| Crystal | Symmetry | Case | Method | Result |
|---|---|---|---|---|
| SrMg3Ir | P4/nmm | Ir-193 Mossbauer data | DFT-r2SCAN | isomer shift against Ir metal (Ir) 0.92 mm/s |
| Ca2Ni3IrGa4 | P-4m2 | Ir-193 Mossbauer data | DFT-r2SCAN | isomer shift against Ir metal (Ir) 0.30 mm/s |
| Y3Ir2AuZn3 | P-62m | Ir-193 Mossbauer data | DFT-r2SCAN | isomer shift against Ir metal (Ir) 1.91 mm/s |
| MnCoIrGa | F-43m | 193Ir Mössbauer spectrum | DFT-r2SCAN | isomer shift against Ir metal (Ir) 0.29 mm/s |
| TaIrAl2 | P4/mmm | Ir-193 Mossbauer data | DFT-r2SCAN | isomer shift against Ir metal (Ir) -0.11 mm/s |
| Rh5Ir | Cmmm | 193Ir Mössbauer spectrum | DFT-r2SCAN | isomer shift against Ir metal (Ir) 0.72 mm/s |
| TiIr4Zn2Sn | P4/mmm | Ir-193 Mossbauer data | DFT-r2SCAN | isomer shift against Ir metal (Ir) -0.62 mm/s |
| ScHfIr | Pnma | Ir-193 Mossbauer data | DFT-r2SCAN | isomer shift against Ir metal (Ir) 2.55 mm/s |
| SrIrSn5 | P4/mmm | Ir-193 Mossbauer data | DFT-r2SCAN | isomer shift against Ir metal (Ir) -0.91 mm/s |
| Sr2IrCuAl4 | Amm2 | Ir-193 Mossbauer data | DFT-r2SCAN | isomer shift against Ir metal (Ir) 1.03 mm/s |
| La3IrGa3Sn2 | P-62m | Ir-193 Mossbauer data | DFT-r2SCAN | isomer shift against Ir metal (Ir) 0.48 mm/s |
| NaTl2IrCl6 | Fm-3m | Ir-193 Mossbauer data | r2SCAN+rVV10 | isomer shift against Ir metal (Ir) -1.98 mm/s; quadrupole splitting (Ir) 0.00 mm/s |
| Ba2IrAuGe | P4/nmm | 193Ir Mössbauer spectrum | DFT-r2SCAN | isomer shift against Ir metal (Ir) -0.52 mm/s |
| YIr2Ga3 | Cmcm | 193Ir Mössbauer spectrum | DFT-r2SCAN | isomer shift against Ir metal (Ir) -0.22 mm/s |
| CaGeIrO5 | C2/c | Ir-193 Mossbauer data | DFT-r2SCAN | isomer shift against Ir metal (Ir) -1.31 mm/s |
| Ag3IrBr7 | Cm | 193Ir Mössbauer spectrum | r2SCAN+rVV10 | isomer shift against Ir metal (Ir) -1.66 mm/s |